Computed values

Q: What does r2SCAN with HSE06 band edges give for the La_Ba defect in BaCu2O2 in I4_1/amd (growth conditions most conducive to defect formation) (remark: further charges may be stable)?
A: The formation energy (EF = Eg/2) is 1.33 eV.

Q: What does r2SCAN with HSE06 band edges give for the Sb_Sn defect in AlSnSbO6 in P-31c (growth conditions most conducive to defect formation) (remark: further charges may be stable)?
A: The formation energy (EF = Eg/2) is -0.72 eV.